dielectric-dependent range-separated hybrid r2SCAN gives As_Se defect in a free-standing 1T-ZrSe2 monolayer (remark: such values missed their lab check) a (-1/+1) transition level above the valence band of 0.54 eV, a (-1/+1) transition level below the conduction band of 1.29 eV and a CTL (+1/-1) w.r.t. vacuum of -5.96 eV.

r2SCAN+rVV10 on rescaled rev-vdW-DF2 geometries gives Ge_Si in WSi2(112) (tetragonal phase, Si termination, depth 0.5 Å) (remark: the same calculation in rev-vdW-DF2 missed its lab check on pure metals) a substitution energy of Ge for Si relative to bulk Ge and bulk Si of 0.08 eV and a solute segregation energy (zero at the corresponding site 4.4 Å deep, negative where this site is more stable) of -0.58 eV.

r2SCAN predicts that the threading edge (a-type) dislocation in InN (space group P63mc) (Burgers vector 1/3⟨11-20⟩, line along [0001], glide plane (1-100), core structure: 4 ring, dipole array with cores 20 Å apart) (remark: not checked against measurements; the cell has little or no gap, so it may not be converged) has a shortest In-N bond length at the dislocation core of 2.11 Å and a longest In–N bond length in the core of 2.51 Å.

PBE0-D3(BJ) predicts that the gas-phase reaction SnMe3(OPh) → SnMe3 + OPh has an interatomic distance from tin to the oxygen atom of the leaving ligand in the reactant of 2.008 Å, a total Wiberg-Mayer bond order to the leaving ligand of 0.63, a relaxed bond force constant k_relaxed for the bond that dissociates of 260 N/m, a net Bader charge on the leaving group in the reactant of -0.72 e and a vertical bond dissociation energy, electronic energy only of 320 kJ/mol.

B2GP-PLYP-D3(BJ)//ωB97X-D3(BJ) predicts that the gas-phase ion-pair formation e⁻ + ZnCl(OtBu) → Zn(OtBu)⁺ + Cl⁻ + e⁻ (remark: not checked against measurements) has a minimum energy thermochemically required for the reaction at 0 K of 8.91 eV.

r2SCAN gives interstitial N in monoclinic ZrO2 (space group P21/c) (charge +3, C1 symmetry) an interatomic distance d_N–O from the defect N, averaged over 2 adjacent O atoms of 1.268 Å and a total spin magnetic moment of 0 Bohr magnetons.

r2SCAN predicts that a Zn atom (bonded to 4 O; 3.51 Å from the defect) at interstitial H (charge -1; as H on metal; nearest metals Zn at 1.7 Å, In at 1.9 Å, Ga at 2.9 Å, In at 3.1 Å and Ga at 3.5 Å) in amorphous InGaZnO4 (cooled at 270 K/ps) (remark: not checked against measurements; a learned potential made the glass; usually not the lowest form at this charge; includes a lasting rearrangement of the glass; without the cell's charged background, about 0.2 eV higher per unit of positive charge; with the core hole its sign may differ) has an initial-state zinc 1s core-electron binding energy minus its mean value in the film without defects of -0.41 eV and a ΔE_B(Zn 1s, initial state) with respect to the same site in the defect-free cell of -0.01 eV.

r2SCAN+rVV10 gives PCl3 adsorbed on bare Co(0001) (coverage 1.19 per nm², intact) (remark: at best metastable, as a reacted form is lower in r2SCAN+rVV10) a d_min(Cl_ads-Co_surf) of 2.61 Å, a d_min(P_ads-Co_surf) of 2.04 Å and a largest P-Cl bond length change upon adsorption of 0.087 Å.